Computed values

At the RPBE on rescaled r²SCAN geometries level, interstitial Cl in RuO2 (ruthenium oxide) (space group P42/mnm) (Cl takes a site of O and pushes that atom out, under 1 bar each of HCl and H2, if no compound forms) (remark: not checked against measurements; run without spin, though r2SCAN would give the crystal moments) shows a log10 of the chlorine solubility (atoms per host atom) at 100 °C of -89.2, a log10 of the chlorine solubility (atoms per host atom) at 400 °C of -51.7 and a log10 of the chlorine solubility (atoms per host atom) at 800 °C of -34.3.
According to GGA-PBEsol, chlorine at the coincidence-lattice interface between Ru(0001) and the Ta-terminated (0001) face of WC-type TaN (one solute atom per 1.01 nm², matched at 16:13 surface cells, rotated by 13.9°, TaN strained by 2.2% and 2.2%) (remark: the same calculation in r2SCAN missed its lab check; an idealized interface, with no sites tried inside the TaN; the conductor would break within itself first) has a Rice-Wang embrittlement energy per solute atom, signed negative for embrittlers and positive for cohesion enhancers, solute ending up on the Ru fracture surface of -4.75 eV.
At the PBEsol ΔSCF on r²SCAN+rVV10 geometries level, a C atom (in C2H6N; bonded to 3 H and N; C-N 1.40 Å) of reacted SiH(NMe2)3 (split into C4H12N2Si (on Ga and O), H (on Ga) and C2H6N (on Ga)) on pristine β-Ga2O3(010) (coverage 0.73 per nm²) (remark: not checked against measurements; the surface is metastable, as it has a lower form; other products may be lower) shows a C 1s binding energy shift with respect to C bound to 3 H and one N in gaseous tris(dimethylamino)silane of 0.10 eV.
At the ωB97M-V/C-PCM//B3LYP-D4 level, aqueous-phase oxidation of the Ge-Ge bond of GeH(OH)2-GeH3 (Ge cluster model) by H2O2 + F⁻ (3 further explicit waters, etchant at 1 mol/L, its parts already together, multistep oxidation) (remark: this method missed its lab check) shows a Gibbs free energy of association of the separated reactants into the reactant complex at 25 °C of 13.8 kJ mol⁻¹, a first transition-state Gibbs energy referenced to infinitely separated reactants (germanium–oxygen bond formation and 2 hydrogen transfers, 25 °C) of 59.3 kJ mol⁻¹, a Gibbs free energy of the intermediate (adduct) relative to the separated reactants at 25 °C of 42.5 kJ mol⁻¹, a ΔG(TS2) vs. separated reactants (Ge–O formation, Ge–Ge and O–O scission, H transfer, 25 °C) of 113.1 kJ mol⁻¹ and a product-complex free energy at 25 °C, referenced to the free reactants of -367.5 kJ mol⁻¹.
At the HSE level, W on a lattice site in cubic diamond (carbon) (charge 0, spin 1, about Td symmetry, nucleus: C with 4 C at 1.52 to 1.55 Å, 3.94 Å from the atom with the most spin, mean of 12 alike) shows a carbon-13 contact hyperfine coupling of 1.52 MHz, a dipolar ¹³C hyperfine coupling constant T (A∥ = a_iso + 2T) of 0.44 MHz, a N↑ − N↓ in the atom's Voronoi cell of 0.004 electrons and a p-orbital spin population in the atom's PAW sphere of 0.002 electrons.
According to PBEsol on HSE06 geometries, the Ti-Si pair (Ti_Hf–Si_Hf) in monoclinic hafnium dioxide (space group P21/c) (charge -1, spin 1/2, about C1 symmetry, nucleus: Hf with 7 O at 2.06 to 2.24 Å, 3.34 Å from the atom with the most spin) has a N↑ − N↓ in the atom's Voronoi cell of 0.003 electrons.
According to LDA, an antiparallel-oriented AlSe-on-SnS2 heterobilayer (GaSe-type AlSe), AbC-BaaB (sites lettered from the bottom, anions in capitals, strained to a common lattice) (remark: not checked against measurements) has an energy relative to AbC AccA stacking of 10.54 meV per unit cell, a vertical distance between the nearest atomic planes of adjacent layers of 3.004 Å, an electrostatic potential of the top vacuum region relative to the bottom one of 100.6 mV, a rigid-layer shear (C) mode frequency of 16.7 1/cm and a rigid-layer breathing mode frequency of 30.8 1/cm.
According to LDA, La- and Cl-doped o-Hf0.5Zr0.5O2 (Pca2₁), La on 6.25% of cation sites and Cl on 3.12% of anion sites (stress-free, one quasi-random Hf15Zr15La2O62Cl2 cell, uniform polarization reversal through the tetragonal structure) (remark: the same calculation in r2SCAN+rVV10 missed its lab check; the tetragonal structure is distorted; real films switch at far lower fields) has an intrinsic coercive field from the maximum slope of the switching path, forward of 19.0 MV/cm and a theoretical intrinsic coercivity from the steepest slope of the polarization-reversal path, backward of 15.0 MV/cm.
At the harmonic transition-state theory on rev-vdW-DF2 level, the reaction CH3C(O)2CHC(O)O* → CH3C(O)2CC(O)O* + H* on Rh(100) (remark: this method missed its lab check on barriers) shows a log10 of the rate constant of the forward reaction in s⁻¹ at 200 °C of 5.3, a log10 of the rate constant of the forward reaction in s⁻¹ at 300 °C of 6.8, a log10 of the rate constant of the forward reaction in s⁻¹ at 400 °C of 7.9 and a log10 of the reverse rate constant in s⁻¹ at 300 °C, per site at unit coverages of 6.1.
At the HSE06 on r²SCAN geometries level, an O atom (bonded to 1 In and 2 Ga; 2.66 Å from the defect) at an O vacancy holding one H (charge +1; as H on metal; the missing O was bonded to 3 Ga; nearest metals Ga at 1.9 Å, Ga at 2.2 Å, Ga at 2.5 Å, Ga at 3.4 Å and Ga at 3.4 Å) in amorphous In-Ga oxide (In:Ga = 1:5) (remark: such values missed their lab check; a learned potential made the glass; includes a lasting rearrangement of the glass) shows a ¹⁷O C_Q of 5.45 MHz.
At the r²SCAN+rVV10 level, polar orthorhombic (Pca21) HfO2 with La on 3.12% of the cation sites and P on 3.12% of the cation sites (stress-free, one quasi-random Hf30LaPO64 cell, uniform polarization reversal with oxygen crossing the cation planes, through Pbcm) shows a mean anion shift relative to the cation sublattice of 0.749 Å and a mean effective charge of an anion over its switching displacement of -2.06 e.
According to r²SCAN+rVV10, the system of one Cl atom and a single unsupported 1H-MoS2 sheet without defects (where it lands) has a distance to the membrane center plane of 3.91 Å, a Cl Bader charge of -0.32 e, an atomic magnetic moment of Cl, integrated over the PAW sphere of 0.40 Bohr magnetons, a minimum interatomic distance d_min between guest chlorine and the sheet's sulfur of 2.43 Å, a displacement of the most displaced sheet atom of 0.05 Å and a net magnetic moment of 1 Bohr magnetons.